Simulation summary

compound, space group, case, functional, work function [eV]
TaNbC₂ (11-20) surface, P-6m2, film 4.5 angstroms in thickness, RPBE, 3.37
CSi₃ (11-20) surface, R3m, film 8.2 angstroms in thickness, DFT-PBE, 4.65